First-principles data

We ran DD-RSH-CAM with spin-orbit coupling on Ba₂SiTe₄ (P2₁/m) and found that its offset of the lowest direct gap above the band gap calculated with DD-RSH-CAM is 0.06 eV.

We ran DD-RSH-CAM with spin-orbit coupling on 1:2 ordered perovskite barium magnesium niobate and found that its offset of the lowest direct gap above the band gap calculated with DD-RSH-CAM is 0.23 eV.